Q: What does GGA-PBEsol give for a neutral Co monovacancy (site 2 of 2) in MoCo₆Al (space group P6̄m2, no. 187) (24-atom supercell)?
A: The mean radial displacement of the defect's first coordination shell (positive outward) is -0.019 Å and the max. displacement of host atoms is 0.090 Å.

Task: estimate the GGA-PBEsol result for neutral antisite Sb on the Ca sublattice (9-fold site) in Ca₃Cu₂Mn₂Sb₄ (space group P3̄m1, no. 164) (33-atom supercell).
Answer: mean radial displacement of the defect's first coordination shell (positive outward) -0.064 Å and max. displacement of host atoms 0.268 Å

Q: What does r²SCAN give for a neutral Ni-on-Rh antisite in Nb6RhNi (space group Pm-3) (32-atom cell)?
A: The mean radial displacement of the defect's first coordination shell (positive outward) is -0.021 Å and the max. displacement of host atoms is 0.023 Å.

Q: What does r²SCAN give for a neutral Zn monovacancy (site 3 of 3) in CdZn₆S₇ (space group C2, no. 5) (28-atom supercell)?
A: The mean radial displacement of the defect's first coordination shell (positive outward) is -0.031 Å and the max. displacement of host atoms is 0.100 Å.

Task: estimate the r²SCAN result for neutral antisite Si on the Pt sublattice in Zr₂PtNi₃Si₄ (space group P4̄m2, no. 115) (40-atom supercell).
Answer: mean radial displacement of the defect's first coordination shell (positive outward) 0.033 Å and max. displacement of host atoms 0.116 Å

Q: What does r²SCAN give for a neutral Cu vacancy in CuNi3Sn2Sb (space group Cm) (35-atom cell)?
A: The mean radial displacement of the defect's first coordination shell (positive outward) is -0.001 Å and the max. displacement of host atoms is 0.162 Å.

Task: estimate the GGA-PBEsol result for a neutral P monovacancy in ScAgP₂O₇ (space group C2, no. 5) (33-atom supercell).
Answer: mean radial displacement of the defect's first coordination shell (positive outward) -0.123 Å and max. displacement of host atoms 1.317 Å

Q: What does HSE give for a neutral B monovacancy in barium bismuth oxyborate (space group P1̄, no. 2) (28-atom supercell)?
A: The mean radial displacement of the defect's first coordination shell (positive outward) is 0.133 Å and the max. displacement of host atoms is 1.255 Å.